crystal & case & functional & remark & shortest bond length Mo-Mo [Å] & longest bond length Mo-Mo [Å] & shortest bond length Mo-C (to the adsorbate) [Å] & longest bond length Mo-C (to the adsorbate) [Å] & bond length Mo-O (to the adsorbate) [Å] \\
\hline
bare Mo(110) surface & surface Mo atom (bonded to 10 Mo, and to 2 C and O of the adsorbate; 0.2 Å above the adsorbate-free surface's top heavy atom) beside the adsorbed product of the step CCTBA → CO* + C11H10Co2O5* (CCTBA dissociates at its Co-C bond), adsorbate coverage of 0.89 per nm² & r²SCAN+rVV10 & the product may have lower forms & 2.63 & 3.31 & 2.19 & 2.21 & 2.35 \\